Li3NbO4 [C2/m]
functional: r2SCAN
enthalpy of formation: -2.63 eV per atom